Formula	Symmetry	Functional	Remark	Formation energy [eV atom⁻¹]	observed
MnFe3PtNi3	Imm2	r2SCAN meta-GGA	-	-0.2	-
Ta2WSi2C5	P3m1	DFT (PBEsol)	-	0.2	-
CaTeO3 (calcium tellurite)	P21/c	MS2	doubtful: it includes the strain energy of another functional's geometry	-2.1	CaTeO3 (phase not stated): formation enthalpy = -1123 kJ/mol
Ba4AlInSn2Bi2	Pm	DFT (PBEsol)	-	-0.7	-
In3BiTe4	I4/mmm	RPA@r2SCAN	-	-0.3	-
Nb6GaSn	Pm-3	SevenNet-0 (machine-learned potential)	-	-0.2	-
Bi4As2O3	P-3m1	r2SCAN+D3(BJ)	-	-0.5	-
Hg2Zn3S4Te	R3m	r2SCAN meta-GGA	-	-0.6	-
Zr4Ti4ZnAg3	I4mm	SOGGA	-	-0.1	-
Sr2GeTe4	P21/m	r2SCAN+SOC	doubtful: it includes the strain energy of another functional's geometry	-1.1	-
HfZr2VN4	Cm	PET-OMat-S (machine-learned potential)	-	-1.6	-
C6Al2Cl10N2Te4	P-1	r2SCAN+rVV10	-	-0.6	-
HfPt2S2Se4	P3m1	r2SCAN meta-GGA	doubtful: it includes the strain energy of another functional's geometry	-0.9	-
Sc2Y2GaAs5	R-3m	PET-OMAD-S (machine-learned potential)	-	-1.1	-
Ba2Sc2Sn2O	I4/mmm	DFT-LDA	-	-1.5	-
BaCdCu4O6	Pmm2	DFT (PBEsol)	-	-1.0	-